DFT-PBEsol gives RhMnNi2Se8 [C2/m, No. 12] (at p = 1 GPa) (remark: not the ground state) a magnetic moment of 0.22 μB per atom.

DFT-r2SCAN gives Y2Nb2CSi2 [C2/m, No. 12] (in the Y2Cr2CSi2 lattice) a mean distance to the nearest neighbour of 2.200 Å and a mean distance from the Nb site to its first shell of neighbours of 1.946 Å.

DFT-PBEsol gives Cs4NiO4 [C2/m, No. 12] a calculated band gap of 0.00 eV.

MS-B86bl gives C11b Cr2Al [I4/mmm] (-1% uniaxial strain along [100]) a density of states within about 0.2 eV of the Fermi level of 0.758 states/eV per atom and a mean Fermi velocity of 3.102 10⁵ m/s.

DFT-PBEsol gives SnPb4S3Se2 [I4/mmm, No. 139] a shear modulus (Hill average) of 31.28 GPa, a Young's modulus (Hill average) of 79.18 GPa, an elastic constant C11 of 95.90 GPa, an elastic constant C12 of 58.86 GPa, an elastic constant C13 of 13.36 GPa and an elastic constant C33 of 143.8 GPa.

r2SCAN+SOC gives Ti5Se4 [I4/m, No. 87] (at p = 2.5 GPa) a density of states within about 0.2 eV of the Fermi level of 0.685 states/eV per atom.

DFT-PBEsol predicts that Y4HfZr3O14 [R-3m, No. 166] (biaxially strained by +3% in the (0001) plane, cell otherwise fixed) has an energy relative to the unstrained cell of 26.64 meV/atom and a mean in-plane stress, positive in tension of 10.52 GPa.

DFT-HSE06 gives FeSbTe [P2_1/c, No. 14] a calculated smallest direct gap of 1.079 eV and a hole mass (harmonic mean over directions) of 0.434 m_e.

DFT-PBEsol predicts that MgHf2N [R-3m, No. 166] (initial symmetry C2/m) has a density of states within about 0.2 eV of the Fermi level of 0.642 states/eV per atom, a mean Fermi velocity of 3.431 10⁵ m/s and an energy relative to the R-3m structure of 0.00 meV/atom.

DFT-HSE06 gives NiAgIn2 [P2_1/m, No. 11] a formation energy of -0.03 eV per atom.

BEEF-vdW predicts that Ta3WCN2 [Imm2] (remark: doubtful: it includes the strain energy of another functional's geometry) has a formation energy of -0.59 eV per atom.

DFT-PBEsol gives ZnSnSb2 [I-42d] (+0.8% uniaxial strain along [110]) a volume of 31.1 Å³ per atom.

rMS-RPBEl predicts that alpha-cristobalite SiO2 [P4_12_12, No. 92] (+3% [001]/[110] shear strain) has an electron effective mass of 0.56 electron masses. Experiment gives SiO2 (amorphous) an electron mass of 0.5 m_e (film, tunnelling effective mass, thermally grown thin oxide, Fowler-Nordheim tunnelling).

rev-vdW-DF2 gives InScCl6 [C2, No. 5] an electron effective mass of 1.17 electron masses.

SevenNet-0 (machine-learned potential) predicts that Mg3Sc4Al [P4/mmm, No. 123] has an elastic constant C44 of 31.85 GPa, a Poisson's ratio (Hill average) of 0.366, a longitudinal speed of sound in a polycrystal of 5.486 km/s, a transverse speed of sound in a polycrystal of 2.520 km/s and an elastic Debye temperature of 299.8 K.

DFT (LDA) gives BaCuSF [P4/nmm] a calculated smallest direct gap of 1.473 eV. Experiment gives it a band gap of 3.2 eV (P4/nmm, 298 K, bulk, undoped).